Calculated properties

Task: estimate the r2SCAN+D4 result for ScTi2S4Cl3 [P-3].
Answer: ΔE_f -1.9 eV/atom

Task: estimate the r2SCAN+rVV10 result for zirconium dibromide [P6₃/mmc, no. 194].
Answer: ΔE_f -1.5 eV/atom
Measurements on ZrBr2 (phase not stated) find a formation enthalpy of -418 kJ/mol.